Compound, System, Method, Remark, Result
Hf2Si2O5N2 glass, "reaction Si-O + HCl → Si-Cl + H-O of one molecule with one Si-O bond, one 1.58 Å Si–O bond chosen for a low transition state, attacked Si bonded to 4 O, leaving O bonded to 1 Si and 1 Hf at 139° to the bond, in the product", r²SCAN+rVV10, a learned potential made the glass; other bonds change too; the molecule splits at another bond first; the attacked bond doesn't fully break, Bader charge on the attacked Si atom 3.20 e; QTAIM charge of the leaving O atom -1.41 e; q_Bader(Cl of the molecule) -0.76 e; Bader charge on the transferred H atom 0.62 e
BSG dielectric containing four boron atoms per 15 silicon atoms (represented by Si30B8O72), "reaction Si-O + NH3 → Si-NH2 + H-O of one molecule with one Si-O bond, before the reactant molecule is introduced, at a 1.61 Å bond chosen as representative, target Si bound to 4 O, leaving-group O shared by 2 Si with a bridging angle of 148°", r²SCAN+rVV10, the glass is a bond-switching model, Bader charge on the attacked Si atom 3.28 e; QTAIM charge of the leaving O atom -1.64 e